Simulation summary

Ga4Al4Te3Se5 in P3m1, P substituting for Se (site 2 of 5), 1 in 20 by rVV10 → substitution energy 1.2 eV
Fe7GaAl4(10-10) surface in #164, 3.5 Å thick by PBEsol+SOC → surface energy 2.5 J/m²
VMo4Si3 in I4/mcm, (101) surface, 10.7 Å film by r²SCAN → work function 4.3 eV
YRhSb in F-43m, La substituting for Y, 1 in 8 by rMS-RPBEl → density of states within about 0.4 eV of the Fermi level 0.903 states/eV per atom
Sb6STe8, neutral sulfur-on-antimony antisite (site 3 of 3) in a sheet, periodic cell with 30 atoms by GGA-PBEsol (remark: doubtful) → work function 5.1 eV
Ag4Zn2Sn2S2Te5I in P1, close pair by r2SCAN+D3(BJ) (remark: doubtful) → interaction energy of the pair (negative for attraction) -0.632 eV
Sc6PdSi2 in #189 by SevenNet-l3i5 (machine-learned potential) → elastic constant C44 39.58 GPa, Poisson's ratio (Hill average) 0.370, longitudinal speed of sound in a polycrystal 5.647 km/s, transverse speed of sound in a polycrystal 2.567 km/s, elastic Debye temperature 314.0 K
V4MnAl in P4/mmm, (110) surface, 6.3 Å film by r2SCAN+rVV10 (remark: doubtful) → net magnetic moment 0.4 μB per atom
Mg3Pd2Ag3 in P-62m, (10-10) surface, 12.6 Å film by r²SCAN → mean distance to the nearest neighbour 2.725 Å, distance between the film's outermost nuclei 10.98 Å, shortest distance between two atoms 2.634 Å
skutterudite RhP3, silver on the rhodium site, on 1 of 8 sublattice sites by DFT-LDA (remark: doubtful: it includes the strain energy of another functional's geometry) → substitution energy 3.9 eV
MgHf2Zr in #99 by GGA-PBEsol → density of states within about 0.4 eV of the Fermi level 0.880 states/eV per atom
Fe2NiPt4In in #69 by MACE-MPA-0 (machine-learned potential) → volume 15 Å³ per atom